First-principles data

When orthorhombic barium digermanide is calculated with AMSET without the carriers' screening of phonons (r²SCAN's bands fitted to HSE06's, with spin-orbit coupling), the POP share of the total electron scattering rate at 600 K (pure crystal) is 93 %, the n-type power factor anisotropy at 600 K (AMSET, best-axis peak over worst-axis value at the same doping) is 2.9, the (S²σ)_max along the best-performing axis (n-type, T = 600 K, AMSET) is 27.4 μW/(cm K²), the AMSET n-type conductivity at 600 K for n = 10¹⁹ cm⁻³ is 21 S/cm and the AMSET-calculated mobility at 600 K for an electron concentration of 10¹⁹ cm⁻³ is 13 cm² V⁻¹ s⁻¹.